Calculated properties

WTe<sub>2</sub>, point defect Sb<sub>Te</sub> in a sheet, sublattice concentration 1/24 by r2SCAN meta-GGA => lattice parameter a 3.557 angstrom, geometric thickness (center to center of the outermost atoms) 3.724 angstrom, average nearest-neighbor distance at the 3-coordinate dopant site 2.769 angstrom, per-atom area change ΔA/A<sub>0</sub> -0.225 %
Ga<sub>6</sub>CuPd<sub>5</sub> (Cmmm, #65) by PET-OMat-S (machine-learned potential) => minimum optical phonon frequency ω<sub>min</sub> at the Γ point (imaginary modes negative) -26.84 cm-1
Ga<sub>3</sub>Co<sub>2</sub>V (P4/mmm, #123) by r2SCAN meta-GGA => minimum optical phonon frequency ω<sub>min</sub> at the Γ point (imaginary modes negative) 119.3 cm-1
(1 0 0)-oriented YAsO surface (Imm2, #44), film 5.9 angstroms in thickness by DFT-LDA (remark: doubtful: the cell's symmetry or starting geometry may have kept it from a lower structure) => surface energy 1.26 J/m^2
K<sub>3</sub>CsH<sub>4</sub>S<sub>2</sub>Se<sub>2</sub> (P1, #1) by PBE0 (remark: doubtful: it includes the strain energy of another functional's geometry) => Cs<sub>2</sub>H<sub>2</sub>SSe–K<sub>2</sub>H<sub>2</sub>SSe mixing energy (P-1 endmembers as reference) 13.38 meV/atom
(0 1 0)-oriented Pt<sub>2</sub>CoFe surface (Cm, #8), film 8.0 angstroms in thickness by HSE06 hybrid DFT (remark: doubtful: it includes the strain energy of another functional's geometry) => surface energy 1.93 J/m^2
In<sub>3</sub>S<sub>4</sub> (P-1, #2) by mBEEF => electronic density of states near the Fermi level (within about 0.4 eV) 0.182 states/eV per atom
SnTl<sub>2</sub>F<sub>2</sub>Cl<sub>4</sub> (C2/m, #12) by DFT-LDA (remark: doubtful: it includes the strain energy of another functional's geometry) => E<sub>form</sub> -1.72 eV per atom
Mo<sub>6</sub>W<sub>5</sub>Ta (Immm, #71) by rev-vdW-DF2 => electronic density of states near the Fermi level (within about 0.4 eV) 0.489 states/eV per atom
Y<sub>3</sub>SeS<sub>2</sub> (P-3m1, #164), neutral point defect V<sub>Y</sub> (next to 6 S), 24-atom simulation cell, with respect to the elemental phases by r²SCAN+SOC (remark: doubtful: it includes the strain energy of another functional's geometry) => formation energy 1.09 eV
Sn<sub>3</sub>Au<sub>3</sub>Sr (Pmmn, #59) by DFT (PBEsol) => volume per atom 23.5 Å³ per atom
(1 0 0)-oriented TiZr<sub>5</sub>C<sub>6</sub> surface (C2/m, #12), film 20.8 angstroms in thickness by r²SCAN+SOC (remark: doubtful: it includes the strain energy of another functional's geometry) => surface energy 1.61 J/m^2
(0 1 0)-oriented TaFeSr<sub>2</sub>O<sub>6</sub> surface (P2<sub>1</sub>/c, #14), film 11.2 angstroms in thickness by DFT (PBEsol) (remark: not the ground state) => VBM depth below vacuum 4.73 eV
TaLi<sub>7</sub>O<sub>6</sub> (R3, #146), point defect Ge<sub>Ta</sub>, sublattice concentration 1/4 by DFT (PBEsol) => total magnetic moment per cell 1 μ_B, largest local spin magnetic moment μ<sub>spin</sub> 0.148 μ_B
CaGa4 (C2/m), (010) surface, 9.1 Å film by r²SCAN+SOC (remark: doubtful: it includes the strain energy of another functional's geometry) => surface energy 0.95 J/m^2
columbite-type SnO<sub>2</sub>, point defect Lu<sub>Sn</sub>, doped with 12.5% lutetium by r2SCAN meta-GGA => lattice parameter a 4.780 angstrom, b 5.780 angstrom, lattice parameter c 5.276 angstrom, average nearest-neighbor distance at the 6-coordinate dopant site 2.184 angstrom, per-atom volume change ΔV/V<sub>0</sub> 2.371 %
ScHfAu4, (010) film, about 9 Å thick ({100} on the underlying tetragonal axes), with Hg for the outermost Au by HSE06 hybrid DFT => electronic density of states near the Fermi level (within about 0.2 eV) 0.380 states/eV per atom
SnLa<sub>8</sub>Sb<sub>3</sub>Te<sub>4</sub> (R-3m, #166), neutral point defect B<sub>i</sub>, 32-atom simulation cell, with respect to the elemental phases by PET-OMAD-S (machine-learned potential) (remark: doubtful: it relaxed to a cell whose proportions differ from the given one's by over 8%) => formation energy 1.46 eV
(11-20)-oriented WNb<sub>3</sub>C<sub>4</sub> surface (R-3m, #166), film 4.7 angstroms in thickness by DFT (PBEsol) => surface energy 3.27 J/m^2
(1 1 0)-oriented orthorhombic Co<sub>2</sub>Si surface, film 4.4 angstroms in thickness by DFT (PBEsol) => electronic density of states near the Fermi level (within about 0.2 eV) 1.280 states/eV per atom, DOS spin polarization near E<sub>F</sub> -48.90 %, largest local spin magnetic moment μ<sub>spin</sub> 1.203 μ_B
ZnCaPH (R-3m, #166), neutral point defect V<sub>H</sub>, 32 atoms per supercell by vdW-DF-cx (remark: doubtful: a missing or small moment may come from starting with too little spin, or none) => calculated largest energy gap near the Fermi level 0.648 eV, calculated gap between the highest occupied and lowest unoccupied levels 0.000 eV
AuK<sub>2</sub>Br<sub>4</sub> (P4/mmm, #123), neutral point defect Br<sub>Au</sub>, 28 atoms per supercell by r²SCAN+SOC => electronic density of states near the Fermi level (within about 0.4 eV) 0.315 states/eV per atom
(1 0 0)-oriented MnRbCs<sub>2</sub>O<sub>4</sub> surface (Imm2, #44), film 9.4 angstroms in thickness by HSE06 hybrid DFT => conduction band minimum below the vacuum level 1.67 eV
TaAlN2 (P3m1) by DFT (PBEsol) => lattice parameter a 3.115 angstrom, lattice parameter c 5.605 angstrom, crystal density 8.317 g cm⁻³, mean nearest-neighbour (NN) spacing 1.940 angstrom, shortest nearest-neighbor distance 1.888 angstrom